{"formula": "A15 Mo3Ge", "sg": "Pm-3n", "case": "Rh substituting for Mo, 1 in 24", "xc": "GGA-PBEsol", "substitution energy [eV]": 0.71}
{"formula": "BaSrCaFeO6", "sg": "F-43m", "case": "Sc substituting for Ca, 1 in 4", "xc": "MS-B86bl", "remark": "doubtful: it includes the strain energy of another functional's geometry", "substitution energy [eV]": -3.52}
{"formula": "Co2PtCu5", "sg": "Cmmm, no. 65", "case": "Ru substituting for Co (next to 2 Co and 10 Cu), 1 in 8", "xc": "GGA-PBEsol", "substitution energy [eV]": 0.49}
{"formula": "Ga5Al2As4Sb3", "sg": "Cm", "case": "S substituting for As (site 4 of 4), 1 in 12", "xc": "SCAN+rVV10", "remark": "doubtful: it includes the strain energy of another functional's geometry", "substitution energy [eV]": 0.04}
{"formula": "Mn5Si3-type Y5Si3", "case": "Cu substituting for Si, 1 in 12", "xc": "r²SCAN", "substitution energy [eV]": 2.20}
{"formula": "MoN", "sg": "P31c, no. 159", "case": "Zn substituting for Mo (site 1 of 2), 1 in 24", "xc": "r²SCAN", "substitution energy [eV]": 1.54}
{"formula": "chalcopyrite ZnSiAs2", "sg": "I-42d", "case": "Pb substituting for Zn, 1 in 10", "xc": "GGA-PBEsol", "substitution energy [eV]": 2.08}
{"formula": "CsGaSe2", "sg": "C2/c, no. 15", "case": "Cl substituting for Se, 1 in 16", "xc": "HSE", "substitution energy [eV]": 0.46}
{"formula": "MgYSn2", "sg": "P4/mmm, no. 123", "case": "Li substituting for Mg, 1 in 8", "xc": "HSE", "substitution energy [eV]": -0.30}
{"formula": "V3Co", "sg": "Pm-3n", "case": "Li substituting for Co, 1 in 8", "xc": "r2SCAN-L", "remark": "doubtful: it includes the strain energy of another functional's geometry", "substitution energy [eV]": 2.51}
{"formula": "IrWO5", "sg": "Amm2, no. 38", "case": "N substituting for O (next to 2 Ir and 1 W), 1 in 20", "xc": "vdW-DF2", "remark": "doubtful: it includes the strain energy of another functional's geometry", "substitution energy [eV]": 2.45}
{"formula": "Sc12ZnIn3", "sg": "P4/mmm, no. 123", "case": "Sn substituting for In (site 2 of 2), 1 in 6", "xc": "r²SCAN", "substitution energy [eV]": -0.47}